Calculated properties

## Ru(0001) surface with a 1/4 ML p(2×2) oxygen adlayer in hcp hollow sites, surface Ru atom (bonded to 9 Ru, and to Br of the adsorbate; 1.2 Å below the adsorbate-free surface's top heavy atom; one of 2 alike) beside intact adsorbed HfBr4, adsorbed at an areal density of 0.99/nm²
PBEsol ΔSCF on r2SCAN+rVV10 geometries results
remark: its lab check passed, but had no case like this; partly dissociated, with a bond stretched by over 18%; a bond of the surface opens
Ru 3d5/2 core-level binding energy relative to EF (calibrated against one experimental peak): 279.63 eV
Ru 3d5/2 core-level shift with respect to the substrate line: -0.37 eV